Computed values

At the r2SCAN+rVV10 level, a sheet of PtTe (space group R-3m) (1 layer) shows a DOS near E$_F$ (about ±0.2 eV) of 0.559 states/eV per atom.

At the AM05 level, rhombohedral Ga$_2$PBi (space group #160) shows a DOS near E$_F$ (about ±0.2 eV) of 0.163 states/eV per atom and an average electron speed at the Fermi level of 4.414 10⁵ m/s.

At the PBEsol level, orthorhombic TiPdSi$_2$ (110) (space group #26) (8.8 Å slab) shows a DOS near E$_F$ (about ±0.2 eV) of 0.558 states/eV per atom.

According to PBE, the (110) surface of RuFe (space group Pm-3m) (8.4 Å film) has a DOS near E$_F$ (about ±0.2 eV) of 1.493 states/eV per atom, a spin polarization around the Fermi energy of -3.22 % and a largest on-site spin moment of 2.822 μ_B.

At the r²SCAN level, orthorhombic Th$_2$CoN$_3$ (space group #71) shows a DOS near E$_F$ (about ±0.2 eV) of 0.359 states/eV per atom.

At the WC level, tetragonal Hf$_2$TiC$_2$O (space group #139) shows a DOS near E$_F$ (about ±0.2 eV) of 0.323 states/eV per atom.

According to LDA, the (010) surface of TaNbW2O8 (space group Cmmm) (7.0 Å film) has a DOS near E$_F$ (about ±0.2 eV) of 0.349 states/eV per atom.

At the PW91 level, body-centered cubic gold (001) (8.3 Å slab) shows a DOS near E$_F$ (about ±0.2 eV) of 0.319 states/eV per atom.

According to r2SCAN+rVV10, a sheet of TaWS2Te2 (space group Cm) (2 layers) has a DOS near E$_F$ (about ±0.2 eV) of 0.554 states/eV per atom.

According to rev-vdW-DF2, the (11-20) surface of Sc2Al (space group P63/mmc) (4.9 Å film) has a DOS near E$_F$ (about ±0.2 eV) of 1.901 states/eV per atom.

According to PBEsol, orthorhombic Ca$_2$GaSn (010) (space group #38) (6.8 Å slab) has a DOS near E$_F$ (about ±0.2 eV) of 0.711 states/eV per atom.

At the PBEsol level, trigonal Cu$_2$HfP$_2$ (0001) (space group #164) (18.3 Å slab) shows a DOS near E$_F$ (about ±0.2 eV) of 0.150 states/eV per atom.

According to PBEsol, a (111) film of Cu (about 10 Å thick, with Ni for the outermost Cu) has a DOS near E$_F$ (about ±0.2 eV) of 1.002 states/eV per atom.

According to PBE, the (100) surface of TaMoN (space group P4/nmm) (7.7 Å film) has a DOS near E$_F$ (about ±0.2 eV) of 0.685 states/eV per atom.

According to PBEsol, cubic CoCuAl (110) (space group #216) (7.7 Å slab) has a DOS near E$_F$ (about ±0.2 eV) of 1.117 states/eV per atom.

At the vdW-DF-C09 level, monoclinic Pt$_3$Pd$_2$ (100) (space group #12) (8.0 Å slab) shows a DOS near E$_F$ (about ±0.2 eV) of 1.706 states/eV per atom.

According to PBE, B2 nickel monoaluminide (110) (12.1 Å slab) has a DOS near E$_F$ (about ±0.2 eV) of 0.445 states/eV per atom.

According to PBE, the (110) surface of BaHg (space group Pm-3m) (8.7 Å film) has a DOS near E$_F$ (about ±0.2 eV) of 0.877 states/eV per atom.

According to PW91, orthorhombic PtNiGeSi (110) (space group #26) (9.1 Å slab) has a DOS near E$_F$ (about ±0.2 eV) of 0.371 states/eV per atom.

At the PBEsol+D3(BJ) level, monoclinic Na$_6$ZnGe$_2$ (010) (space group #12) (5.2 Å slab) shows a DOS near E$_F$ (about ±0.2 eV) of 0.247 states/eV per atom.

At the PBEsol level, the (001) facet of tetragonal tungsten digermanide (WGe$_2$) (space group #139) (12.4 Å slab) shows a DOS near E$_F$ (about ±0.2 eV) of 0.747 states/eV per atom.

According to PBEsol, the (100) surface of FeCoB2 (space group Pmn21) (4.5 Å film) has a DOS near E$_F$ (about ±0.2 eV) of 0.644 states/eV per atom, a spin polarization around the Fermi energy of -44.62 % and a largest on-site spin moment of 1.646 μ_B.

According to PBE, trigonal Ag$_2$CuAl (11$\bar{2}$0) (space group #156) (5.7 Å slab) (remark: doubtful) has a DOS near E$_F$ (about ±0.2 eV) of 0.392 states/eV per atom.

According to r²SCAN, tetragonal Y$_3$Al$_2$ (100) (space group #136) (16.5 Å slab) has a DOS near E$_F$ (about ±0.2 eV) of 0.965 states/eV per atom.

According to PBE, the (001) surface of C11b NbSi2 (space group I4/mmm) (4.1 Å film) has a DOS near E$_F$ (about ±0.2 eV) of 0.742 states/eV per atom.

According to PBEsol, orthorhombic CoFe (001) (space group #74) (4.0 Å slab) has a DOS near E$_F$ (about ±0.2 eV) of 0.787 states/eV per atom, a spin polarization around the Fermi energy of -52.14 % and a largest on-site spin moment of 2.766 μ_B.

According to PBE, CuInAl (space group F-43m) has a DOS near E$_F$ (about ±0.2 eV) of 0.327 states/eV per atom and an average electron speed at the Fermi level of 11.76 10⁵ m/s.

At the SCC-DFTB (tight binding) level, hcp elemental silver (11$\bar{2}$0) (8.8 Å slab) shows a DOS near E$_F$ (about ±0.2 eV) of 0.263 states/eV per atom.

According to PBEsol, the (10$\bar{1}$0) facet of hexagonal diplatinum silicide (Pt$_2$Si) (space group #189) (11.2 Å slab) has a DOS near E$_F$ (about ±0.2 eV) of 0.267 states/eV per atom.

According to PBEsol, L12 Zr$_3$Al (111) (5.0 Å slab) has a DOS near E$_F$ (about ±0.2 eV) of 1.967 states/eV per atom.

According to LDA, the (010) surface of Ba2SrSi6 (space group C2/m) (8.0 Å film) has a DOS near E$_F$ (about ±0.2 eV) of 0.317 states/eV per atom.

According to PBEsol, the (111) facet of cubic nickel (Ni) (space group #225) (4.0 Å slab) has a DOS near E$_F$ (about ±0.2 eV) of 1.907 states/eV per atom, a spin polarization around the Fermi energy of -81.12 % and a largest on-site spin moment of 0.672 μ_B.